Crystal & System & Functional & Remark & Thermochemical threshold energy at 0 K [eV] \\
\hline
gas-phase dissociative ionization e⁻ + ZrCl(OMe)3 → Zr(OMe)3 + Cl⁺ + 2 e⁻ & - & PBE0-D3(BJ)//ωB97X-D3(BJ) & not checked against measurements & 18.10 \\
SnBr⁻ + Br dissociation channel of electron attachment to an isolated SnBr$_2$ molecule & - & r²SCAN-D4//ωB97X-D3(BJ) & not checked against measurements & 1.92 \\
gas-phase dissociative ionization e⁻ + InEt2(hmds) → InEt2 + hmds⁺ (rearranged) + 2 e⁻ & hmds: bis(trimethylsilyl)amido & r²SCAN-D4//ωB97X-D3(BJ) & not checked against measurements & 9.14 \\
dissociation of an isolated AlCl₂(OSiH₃) molecule into AlCl(OSiH₃) and Cl⁻ upon capture of a free electron & - & CCSD(T)//ωB97X-D3(BJ) & not checked against measurements & 1.50 \\
dissociative attachment process e + BFI → I⁻ + BF in the gas phase & - & r²SCAN-D4//ωB97X-D3(BJ) & not checked against measurements & -1.26 \\
EI fragmentation HfCl$_4$(NH$_3$) + e⁻ → [NH$_3$]⁺ + HfCl$_4$ + 2e⁻ (gas phase) & - & ωB97M-V//ωB97X-D3(BJ) & not checked against measurements & 11.10 \\
gas-phase ion-pair formation e⁻ + TeH(SiMe3) → TeH⁻ + SiMe3⁺ + e⁻ & - & B2GP-PLYP-D3(BJ)//ωB97X-D3(BJ) & not checked against measurements & 7.15 \\
EI fragmentation CuF(NH$_2$) + e⁻ → [NH$_2$]⁺ + CuF + 2e⁻ (gas phase) & - & r²SCAN-D4//ωB97X-D3(BJ) & not checked against measurements; the double hybrid and the other functionals disagree & 14.18 \\
dissociative (e,2e) reaction of gas-phase RuI(CO)$_3$ leading to neutral Ru(CO)$_3$ and the I⁺ ion & - & ωB97M-V//ωB97X-D3(BJ) & not checked against measurements; includes a large, rough spin-orbit shift & 12.90 \\
gas-phase dissociative ionization e⁻ + Sn(allyl)Me3 → SnMe3 + allyl⁺ + 2 e⁻ & - & ωB97M-V//ωB97X-D3(BJ) & not checked against measurements & 10.35 \\
gas-phase dissociative ionization e⁻ + InMe2(NH2) → InMe2⁺ + NH2 + 2 e⁻ & - & r²SCAN-D4//ωB97X-D3(BJ) & not checked against measurements & 8.94 \\
gas-phase dissociative electron attachment e⁻ + SnMe3(SMe) → SnMe3 + SMe⁻ & - & B2GP-PLYP-D3(BJ)//ωB97X-D3(BJ) & not checked against measurements & 1.37 \\